First-principles data

LDA on r2SCAN+rVV10 geometries run on a free-standing (-101) film of 8 cation layers cut from monoclinic (P21/c) ZrO2, with 1 H2O taken up on each face per 35 Å² cell (remark: the same calculation in r2SCAN+rVV10 missed its lab check) finished: surface energy per unit area (mean of both faces, relative to the crystal and free H2O at 0 K) = 0.7 J m⁻², mean H₂O uptake energy per molecule, relative to the adsorbate-free film (negative if downhill) = -1.697 eV
PBEsol on r2SCAN+rVV10 geometries run on M-phase (P21/c) Hf₀.₅Zr₀.₅O₂ (1̄01) film with 8 layers of metal ions and vacuum on both sides, Hf and Zr in alternate planes, at +3% biaxial strain, bare (remark: not checked against measurements) finished: surface energy per unit area (mean of both faces, relative to the equally strained crystal) = 1.2 J m⁻², energy with respect to strain-free monoclinic bulk (P21/c) = 440.5 meV per cation, bulk energy change from the unstrained monoclinic (P21/c) phase to the parent crystal at the slab's strain = 79.8 meV per cation, abs(E_vac(top face) − E_vac(bottom face)) = 0.00 eV
r2SCAN+rVV10 run on freestanding HfO₂ membrane with (001) faces and 6 cation layers, derived from the polar oIII polymorph (Pca2_1), polar axis c, in-plane lattice relaxed, with areas as cut, with 1 × (OH⁻ added on the positive face and H⁺ added on the negative face) per 26 Å² cell (remark: not checked against measurements) finished: surface energy per unit area (mean of both faces, relative to the crystal and free H2O at 0 K) = 1.5 J m⁻², excess energy over the bulk monoclinic (P21/c) polymorph and free H₂O molecules at 0 K = 459.7 meV per cation, E(parent bulk) − E(monoclinic P21/c bulk) = 44.8 meV per cation